DFT results

crystal	symmetry	case	experiment	theory	remark	specific surface energy [J/m²]
rubidium potassium chloride (RbKCl2)	P4/mmm	(110)-oriented surface, 12.5 Å thick film	-	LDA	-	0.16
(001) C11b WSi2 surface	-	15.6 Å thick film	-	MACE-MPA-0 (machine-learned potential)	-	2.23
(110) Zn2SO surface	P4/mmm	7.1 Å thick film	-	PBEsol	-	0.02
Pt-Ni-Cu-Al compound PtNiCuAl2	P3m1	(11-20)-oriented surface, 8.1 Å thick film	-	SevenNet-0 (machine-learned potential)	-	1.28
(010) Ge5STe4 surface	Cm	4.1 Å thick film	-	PBEsol	-	0.28
TaWN2	P3m1	(11-20) surface, 4.5 Å film	-	PBEsol	doubtful: the reference from which the result counts may be unsound	1.58
(100) wurtzite-derived MgGeN2 surface	-	11.0 Å thick film	-	SevenNet-0 (machine-learned potential)	-	1.57
Ta-W-Mo compound TaW2Mo	C2/c	(001)-oriented surface, 4.5 Å thick film	-	r2SCAN+rVV10	doubtful: it includes the strain energy of another functional's geometry	3.43
Au-Ag compound AuAg3	P6_3/mmc	(0001)-oriented surface, 11.8 Å thick film	-	revPBE	doubtful: it includes the strain energy of another functional's geometry	0.54
hafnium zirconium nitride (HfZrN)	Pmn2_1	(100)-oriented surface, 4.9 Å thick film	-	r2SCAN	doubtful: it includes the strain energy of another functional's geometry	2.41
gallium telluride (Ga2Te3)	Cc	(010)-oriented surface, 12.9 Å thick film	-	PBE+D3	doubtful: it includes the strain energy of another functional's geometry	0.46
ZrN	P63/mmc	(10-10) surface, 8.2 Å film	-	PBEsol	-	1.76
(11-20) CdZnSSe surface	P3m1	4.1 Å thick film	-	PBE	-	0.16
CsRbLu2Se4	C2/m	(010) surface, 8.4 Å film	-	PBE	-	0.39
stishovite (SiO2)	P42/mnm	(100) surface, 6.3 Å film	SiO2 (phase not stated): mean surface energy = 0.287 J/m²	BKS (force field)	-	3.02
(010) Ni2PI surface	Cm	3.7 Å thick film	-	LDA	doubtful: it includes the strain energy of another functional's geometry	0.60
lead tin sulfide (Pb4SnS5)	I4/mmm	(100)-oriented surface, 8.5 Å thick film	-	r2SCAN	doubtful: it includes the strain energy of another functional's geometry	0.25
half-Heusler TiPtGe	F-43m	(110) surface, 6.3 Å film	-	PBEsol	-	2.17
hcp La	P63/mmc	(10-10) surface, 6.3 Å film	-	PBE	doubtful: it includes the strain energy of another functional's geometry	0.73
(11-20) Hg surface	P6_3/mmc	16.2 Å thick film	-	r2SCAN+D3(BJ)-ATM	-	0.32
Pd-Au compound PdAu	P4/nmm	(100)-oriented surface, 4.3 Å thick film	-	LDA	doubtful: it includes the strain energy of another functional's geometry	2.00
(100) tetragonal WO3 surface	P4/ncc	5.3 Å thick film	-	PBE	doubtful: it includes the strain energy of another functional's geometry	0.78
Fe-Pt-Ni compound Fe2PtNi9	P-3m1	(0001)-oriented surface, 12.4 Å thick film	-	PBE	-	2.11
WMoC	R3m	(11-20) surface, 7.5 Å film	-	PW91	doubtful: it includes the strain energy of another functional's geometry	3.19